We ran r2SCAN+rVV10 on Fe7Al2 (P-3m1) (at 6 GPa) and found that its volume is 12 Å^3/atom. We ran PBEsol on Cd5SeTe4 (R-3m) and found that its N(E) within ~0.2 eV of E_F is 0.364 states/eV per atom, its modulus of rigidity (Hill average) is 23.35 GPa, its E_VRH is 61.88 GPa, its single-crystal elastic constant C11 is 86.81 GPa, its single-crystal elastic constant C12 is 42.69 GPa and its single-crystal elastic constant C13 is 46.70 GPa. We ran TPSS on ZrPtPdZn (Imm2) and found that its N(E) within ~0.2 eV of E_F is 0.598 states/eV per atom and its average Fermi velocity is 4.778 10⁵ m/s. We ran WC on Mg3HgO4 (P-43m) (remark: without LO-TO splitting) and found that its ω_max(Γ) is 509 cm^-1.